HSE06 run on Li6UO6 (space group R-3m) finished: calculated E_g (direct) = 4.117 eV